Calculated properties

According to DD-PBE0 on HSE06 geometries, O on N's site next to Zr on Al's site in wurtzite AlN (P63mc) (charge 0, spin 1, about Cs symmetry, nucleus: Al with 1 O at 1.82 Å and 3 N at 1.85 to 1.88 Å, 3.21 Å from the atom with the most spin, mean of 2 alike) (remark: the ground state is unsure) has a quadrupole coupling eQVzz/h of ²⁷Al of 9.14 MHz and a net spin on the atom (in its Voronoi cell) of 0.009 electrons.